- NiAs-type CuSn, neutral Sn vacancy (V_{Sn}), 32-atom simulation cell: DFT (PBEsol) density of states within about 0.4 eV of the Fermi level 0.346 states/eV per atom
- VTaC2 (space group R-3m), Mo substituting for V, 25% Mo: DFT (PBEsol) density of states within about 0.4 eV of the Fermi level 0.423 states/eV per atom